First-principles data

KLi2Sb, (010) film, about 14 Å thick (on the ordered crystal's own axes), with Ag for the outermost Li | hybrid DFT (HSE06) | ionisation energy 3.8 eV
rhombohedral SrCaNF in R3m, (112̄0) facet, 7.2 Å slab | DFT (r2SCAN) | ionisation energy 2.6 eV
tetragonal BaCuAs in I4₁md, (100) facet, 4.4 Å slab | DFT (PBEsol) | ionisation energy 1.8 eV
HfZr2TiS8 in P2, sheet, 1 layer | TPSS | ionisation energy 6.3 eV
YAgSSe in R-3m, (0001) surface, 10.9 Å film | DFT (r2SCAN) | ionisation energy 6.4 eV
monoclinic BiSbSeTe₂ in Cm, 2D form, 1-layer | PBE0@PBE (remark: doubtful) | ionisation energy 6.1 eV
orthorhombic Y₂PtSi in Amm2, (010) facet, 4.0 Å slab | hybrid DFT (HSE06) (remark: doubtful: this k-mesh is coarse for a metal) | ionisation energy 2.2 eV
rhombohedral MgI₂ in R3̄m, 2D form, thickness of 2 layers | rVV10 | ionisation energy 6.5 eV
tetragonal Mg₅ZnO₆ in P4̄m2, (110) facet, 4.0 Å slab | HSEsol | ionisation energy 5.5 eV
trigonal RhPCl₂ in P3m1, 2D form, 1-layer | optB86b-vdW (remark: doubtful) | ionisation energy 7.1 eV
Ba2SrFeO6 in I4/m, (100) surface, 5.9 Å film | hybrid DFT (HSE06) | ionisation energy 4.7 eV
tetragonal ordered CdSn₀.₅Ge₀.₅P₂ in I4̄, (100) facet, 8.7 Å slab | DFT (PBEsol) | ionisation energy 5.0 eV
orthorhombic ZrF₄ in Ccce, 2D form, thickness of 3 layers | HSE06+D3 | ionisation energy 11.5 eV
ReSTe in P-1, sheet, 3 layers | HSEsol | ionisation energy 5.5 eV
monoclinic ZnBi₂O₄ in C2/m, (010) facet, 6.8 Å slab | DFT (PBEsol) | ionisation energy 5.5 eV
RbAgH2Br4 in I222, (010) surface, 12.1 Å film | TPSS | ionisation energy 6.0 eV
orthorhombic AgInTe₂ in Pna2₁, (010) facet, 13.6 Å slab | DFT (r2SCAN) | ionisation energy 5.3 eV
monoclinic At₂Br in C2, 2D form, 1-layer | r²SCAN+D3(BJ) | ionisation energy 6.1 eV
Si2CGe in Fmm2, (110) surface, 9.7 Å film | hybrid DFT (HSE06) | ionisation energy 5.1 eV
Hf2S3Se, sheet | hybrid DFT (HSE06) | ionisation energy 6.7 eV
orthorhombic ordered Sc₀.₈Ga₀.₂N in Immm, (001) facet, 7.8 Å slab | DFT (r2SCAN) | ionisation energy 3.3 eV
tetragonal Be₃ZnO₄ in I4̄2m, (100) facet, 10.0 Å slab | HISS | ionisation energy 8.2 eV
monoclinic Rb₂HOBr in P2₁/m, (010) facet, 8.8 Å slab | DFT (r2SCAN) | ionisation energy 4.9 eV
tetragonal MgCu₂SiSe₄ in I4̄2m, (100) facet, 5.7 Å slab | GAM (remark: doubtful: the cells may differ in a second way, such as a distortion that only some of them made, so their differences needn't come from the stated change) | ionisation energy 5.3 eV